1. transition state of the gas-phase protolysis Ti(N(CH3)2)3Cp + HI → Ti(N(CH3)2)3I + CpH, on the singlet potential energy surface: ωB97X-D3(BJ) absolute frequency of the imaginary mode 52 cm⁻¹, net charge of the first reactant fragment from Hirshfeld population analysis 0.61 e
2. a 4-atom Ti cluster on β-Si3N4(10-10) with 4.5 NH2 and 4.5 NH per nm², lowest form found, unreacted with the surface: r2SCAN+rVV10 (remark: this method missed its lab check; may include a change of the surface itself; rests on an intact structure that is metastable against reacting with the surface) island binding energy per atom with respect to well-separated adatoms (> 0 if bound) 1.34 eV, energy to remove one atom from the cluster as an isolated adatom 1.95 eV
3. SiCl3CH3* dissociating to CH3* + SiCl3* on Mo/Si-terminated tetragonal MoSi2 (110): harmonic transition-state theory on RPBE//rev-vdW-DF2 (remark: DFT didn't follow the whole path) log10 of the forward rate constant in s⁻¹ at 200 °C -3.4, log10 of the forward rate constant in s⁻¹ at 300 °C -0.5, log10 of the forward rate constant in s⁻¹ at 400 °C 1.5, log10 kb (s⁻¹ per site, unit coverages) at 300 °C 4.0, log10 γ at 300 °C, γ = reaction probability per gas-surface collision -15.8
4. amorphous form of Ga2O3, Ga atom (bonded to 5 O; 3.90 Å from the defect) at an O vacancy with one H 2.6 Å away (charge -1; as H on metal; the missing O was bonded to 4 Ga; the metals nearest to the vacant site are Ga at 1.5 Å, Ga at 1.8 Å, Ga at 2.3 Å, Ga at 2.3 Å and Ga at 3.3 Å): r²SCAN (remark: such values missed their lab check; a learned potential made the glass; metals trap two of the electrons) C_Q(⁷¹Ga) 17.5 MHz, EFG asymmetry parameter η 0.59
5. dissociation of the RhO(1,3-cyclohexadiene) adsorbate into Rh(1,3-cyclohexadiene)* and O* on Rh(100), chd: 1,3-cyclohexadiene: rev-vdW-DF2 (remark: this method puts whole depositions too far uphill) surface reaction energy ΔE, each adsorbate in its own cell -0.08 eV
6. otherwise H-terminated Ge(001)-(2×1), reaction SiH2CH3* + H* → SiH2* + CH4(g) (elimination from an adsorbed fragment; the group's CH3 leaves with the other site's H) at neighbouring atoms of two dimers in one row (Ge-SiH2CH3 and Ge-H), 2.56 nm² surface cell: transition-state theory on HSE06-D3(BJ)//r2SCAN+rVV10 with a ωB97M-V cluster correction (remark: not checked against measurements; a lower path may exist; a spin crossing wasn't calculated; a state with two lone dangling bonds may have a lower, spin-polarized form) log10 of the rate coefficient for crossing the barrier, in s⁻¹, at 300 °C -10.9, log10 of the rate coefficient for crossing the barrier, in s⁻¹, at 400 °C -7.4, log10 of the rate coefficient for crossing the barrier, in s⁻¹, at 500 °C -4.9
7. bare WC(0001), ending in W, ordered monolayer of the carboxylic acid C5H10O2 (R-COOH → RCOO* + ½ H2, R = butyl), coverage 3.9 molecules nm⁻², 2 per surface cell: BEEF-vdW on rev-vdW-DF2 geometries (remark: this kind of calculation missed its lab check; such changes were mostly too negative; a carboxylate has bent over, and binds through its carbon too) work function difference (coated minus uncoated) -1.14 eV
8. N diffusion along the coincident-site Rh(111)/Si3N4(0001) heterointerface (β-Si3N4), 25:3 supercell match, relative rotation 30°, with the strain (2% and 2%) applied to Si3N4: r²SCAN (remark: this method missed its lab check; an idealized interface) N interstitial migration barrier along [-101] 1.52 eV, N interstitial migration barrier along [1-21] 1.52 eV
9. amorphous In2O3, O atom (bonded to 4 In; 2.72 Å from the defect) at an O vacancy (charge 0; the missing O was bonded to 4 In; nearest metals In at 1.7 Å, In at 2.2 Å, In at 2.3 Å, In at 2.6 Å and In at 3.8 Å): r²SCAN (remark: not checked against measurements; a learned potential made the glass; it may ionize in a larger cell; includes a lasting rearrangement of the glass; with the core hole its sign may differ) initial-state O 1s core-level binding energy shift relative to the O average in the defect-free film -0.08 eV, initial-state O 1s core-level binding energy shift relative to the same atom in the defect-free structure 0.06 eV
10. AlRu (Pm-3m), vacancy-mediated Cr diffusion, replacing aluminum, with an aluminum-site vacancy as its partner: PBEsol on r2SCAN geometries Cr magnetic moment at the saddle point 0 μB
11. wurtzite AlN (P63mc), Y on Al's site next to Zr on Al's site, charge 0, spin 1/2, about Cs symmetry, nucleus: Al with 4 N at 1.87 to 1.93 Å, 3.0 Å from the atom with the most spin: HSE (remark: the isotropic part lacks core polarization) ²⁷Al Fermi contact coupling A_iso 28.8 MHz, ²⁷Al anisotropic hyperfine constant b (A∥ = a + 2b) 0.90 MHz
12. rutile TiO2, F-Al pair (F_O–Al_Ti), charge +1, spin 1/2, about C1 symmetry, nucleus: Ti with 6 O at 1.86 to 2.16 Å, 2.16 Å from the atom with the most spin: HSE isotropic hyperfine parameter a for ⁴⁷Ti 2.89 MHz, ⁴⁷Ti anisotropic hyperfine coupling b (A∥ = a + 2b) -0.15 MHz, ⁴⁷Ti quadrupolar coupling constant -20.7 MHz, EFG asymmetry parameter η 0.74, site spin magnetisation (Voronoi-cell integration) -0.019 electrons, s-orbital spin population in the atom's PAW sphere -0.001 electrons
13. nitrogen vacancy near the interface of (0001)-oriented GaN with Al2SiO5, 6.1 Å into the GaN from interface 2 (N-face (000-1) GaN against Al2SiO5), site bonded to 4 Ga: HISS (remark: one site in one model; a metastable level in HSE06; not converged with the cell's size; an unsure charge correction; the same calculation in HSE06 missed its lab check) defect transition level (+3/+2) above EV of GaN 1.45 eV
14. MoC (P-6m2), La dopant on a Mo site (La_Mo), chemical-potential range limited by precipitation of the pure elements or by vacancies forming spontaneously, without other compounds as competing phases: PBEsol on r2SCAN geometries (remark: not checked against measurements) solution energy of La under Mo-rich conditions, relative to bulk La 6.02 eV, solution energy of La under C-rich conditions, relative to bulk La 5.57 eV
15. Mn solute at the Rh(111)∥bcc-Ta(110) CSL interface, area per solute 0.75 nm², surface cell ratio 6:5, relative rotation 19.5°, residual Ta strain -0.4% / -2.4%: r²SCAN (remark: not checked against measurements; an idealized interface, with no sites tried inside the Ta; the host has moments that may be an artifact; the conductor would break within itself first) surface segregation energy of the solute at the Ta fracture surface relative to a substitutional site in bulk Rh (negative = favorable) 0.90 eV
16. the gas-phase protolysis RuCl4 + HCOOH → Ru(HCOO)Cl3 + HCl: ωB97M-V//ωB97X-D3(BJ) Eckart transmission coefficient κ at 100 °C (highest TS, triplet pathway) 1, Eckart transmission coefficient κ at 200 °C (highest TS, triplet pathway) 1, Eckart transmission coefficient κ at 300 °C (highest TS, triplet pathway) 1, Eckart transmission coefficient κ at 400 °C (highest TS, triplet pathway) 1
17. HfO2, Hf knock-on, m-phase (baddeleyite), a < b < c, β = 99°, 7 oxygen neighbours, supercell of 192 atoms at 0 K, launched along [-1 -0.09 0.02], 47° from pointing at a bonded neighbour, closest approach of the path line 0.8 Å to the O atom 3.5 Å ahead, single 51.4 eV recoil event: r2SCAN molecular dynamics PE at 92.08 fs, referenced to the perfect lattice 31.81 eV, PE at 137.9 fs, referenced to the perfect lattice 32.33 eV, PE at 207.88 fs, referenced to the perfect lattice 29.82 eV, PE at 308.63 fs, referenced to the perfect lattice 27.65 eV, PE at 462.38 fs, referenced to the perfect lattice 23.33 eV, PE at 694.87 fs, referenced to the perfect lattice 19.48 eV
18. amorphous indium gallium oxide with an atomic In:Ga ratio of 2:1, Ga atom (bonded to 5 O; 3.97 Å from the defect) at interstitial H (charge +1; as a hydroxyl; nearest metals In at 2.3 Å, In at 2.5 Å, In at 2.8 Å, In at 2.8 Å and In at 2.8 Å): r²SCAN (remark: such values missed their lab check; a learned potential made the glass) C_Q(⁷¹Ga) -15.8 MHz, EFG asymmetry parameter η 0.39
19. gas-phase reaction Sb(N(CH3)2)3 + N2H4 → Sb(N(CH3)2)2(NH2NH) + HN(CH3)2: transition-state theory with Eckart tunneling on PW6B95-D3(BJ)//ωB97X-D3(BJ) (remark: the same calculation in ωB97M-V missed its lab check on rates; part of the path wasn't followed, so the barrier may be higher) log₁₀[k∞(100 °C)/(cm³ molec⁻¹ s⁻¹)] -24.0, log₁₀[k∞(200 °C)/(cm³ molec⁻¹ s⁻¹)] -22.1, log₁₀[k∞(300 °C)/(cm³ molec⁻¹ s⁻¹)] -20.8, log₁₀[k∞(400 °C)/(cm³ molec⁻¹ s⁻¹)] -19.8
20. ZrSi2 (Cmcm), isolated 0.84 nm thick (110) slab, 14 atomic planes thick, silicon outermost on each side, initially 0.37 Å from the silicon plane beneath: RPBE on rescaled r2SCAN geometries (remark: this method missed its lab check on elements' work functions) work function 4.93 eV
21. Ge at the coincidence interface of Cu(111) with Si-terminated 3C-SiC(111), one solute atom per 0.72 nm², matched at 13:9 surface cells, rotated by 13.9°, SiC strained by -1.4% and -1.4%: r²SCAN (remark: this method missed its lab check; an idealized interface, with no sites tried inside the SiC; the conductor would break within itself first) Rice-Wang change in work of separation per solute atom, solute on the Cu fracture surface (negative if embrittling) -0.38 eV, areal change in interface separation energy caused by the solute, solute left on the Cu surface -0.08 J/m²
22. Ti2AlN (P63/mmc), O trapped at a vacancy of Al, O next to 3 Ti, including the vacancy's formation, O taken from O2 gas, removed Al referred to the pure element: PBEsol on rescaled r2SCAN geometries (remark: not checked against measurements) dissolution energy neglecting zero-point vibrations -1.09 eV, solution energy including r2SCAN zero-point energy -1.06 eV
23. Si0.5Ge0.5(100)(2×1) surface with one hydrogen atom bonded to each end of every dimer, surface Si atom (bonded to Si and 2 Ge, and to Si of the adsorbate; 0.1 Å below the adsorbate-free surface's top heavy atom) beside the adsorbed product of the step Si-H* + SiCl4 → Si-SiCl3* + HCl, at a coverage of 0.82/nm²: PBEsol ΔSCF on r2SCAN+rVV10 geometries (remark: its lab check passed, but had no case like this; one random arrangement of the alloy; the product may have lower forms) EB(Si 2p3/2) (adsorbate-free surface E_vac = 0, calibrated to one experimental line) 104.20 eV, Si 2p3/2 BE shift from the substrate signal 0.12 eV
24. bare Ir(111), ordered monolayer of the thiol C7H8S (R-SH → RS* + ½ H2, R = benzyl): BEEF-vdW on rev-vdW-DF2 geometries (remark: this kind of calculation missed its lab check) energetically most favorable coverage on a per-molecule basis (out of 3.93, 4.49 and 5.24) 3.93 molecules/nm²
25. tetragonal (P42/nmc) Hf0.75Zr0.25O2 with Ba on 6.25% of the cation sites and compensating vacancies on 3.12% of the O sites, stress-free, one quasi-random Hf23Zr7Ba2O62 cell: r²SCAN (remark: the same calculation in r2SCAN+rVV10 missed its lab check; the tetragonal cell is distorted, and is tetragonal only on average) ΔE relative to the polar Pca2_1 phase 3.3 meV per formula unit
26. reactant complex of the gas-phase oxygen transfer Ru(cymene) + N2O → RuO(cymene) + N2, triplet; cymene: p-cymene: ωB97X-D3(BJ) scissile N–O bond distance 1.34 Å, Mayer bond order of the N–O bond broken in the reaction 1.09, Ru-O bond distance (bond that forms during the reaction) 2.08 Å, Mayer bond order for the ruthenium–oxygen bond established in the course of the reaction 0.49
27. B-Nb2O5, Na dopant on a Nb site (Na_Nb): HSE (remark: this charge state isn't settled) shortest Na–O bond length, q = +4 2.16 Å, sodium displacement from the lattice site in the +4 charge state 0.07 Å, shortest Na–O bond length, q = +1 2.17 Å, sodium displacement from the lattice site in the +1 charge state 0.31 Å, shortest Na–O bond length, q = 0 2.19 Å, sodium displacement from the lattice site in the 0 charge state 0.20 Å
28. one Pt adatom on free-standing monolayer 1H-MoS2 with two S vacancies, one per face at the closest possible separation, under 2% biaxial tensile strain: r2SCAN+rVV10 (remark: not checked against measurements; the top is a crossing of two electronic states; leaving the opening costs more) trans-sheet penetration energy barrier measured from the as-landed position 1.37 eV
29. aqueous [Ce(C5H7O2)(OH)(H2O)6]²⁺, tricapped trigonal prismatic, singlet, ligand bound by 2 carbonyl O; ligand, in any protonation state: acetylacetonate: B3LYP-D4/C-PCM with no outer waters highest harmonic vibrational frequency 3836 cm⁻¹
30. monoclinic ZrO2 (P2_1/c), Hf-F pair (Hf_Zr–F_O), charge +1, on the O site with 3 Zr at 2.05 to 2.16 Å, atom: O with 1 Hf at 2.07 Å and 3 Zr at 2.16 to 2.29 Å, 2.1 Å from the defect: r²SCAN ground-state Bader charge of O -1.34 e, O Bader charge variation ΔQ with respect to the perfect lattice 0.02 e
31. hydrogenated amorphous silicon carbide (SiC:H) with 42% H (modelled as Si40C44H60), reaction Si-C + H2S → Si-SH + H-C of one molecule with one Si-C bond, at one 1.9 Å bond picked for a low transition state, with the attacked Si bonded to 4 C, and the leaving C to 4 Si at angles of 86°, 121° and 122° to the bond: r2SCAN+rVV10 (remark: the glass is a bond-switching model; rough, as the saddle's unstable mode wasn't resolved) zero-point energy (ZPE) contribution to the transition state energy, referenced to the isolated molecule and the empty glass 0.07 eV
32. MgO (Fm-3m), B on Mg's site next to interstitial H, charge +1, spin 1/2, about Cs symmetry, nucleus: O with 1 B at 1.47 Å and 4 Mg at 2.12 to 2.24 Å, 1.47 Å from the atom with the most spin: r2SCAN on HSE06 geometries (remark: this charge is never the stable one) ¹⁷O quadrupolar coupling constant CQ -4.36 MHz, site spin magnetisation (Voronoi-cell integration) 0.029 electrons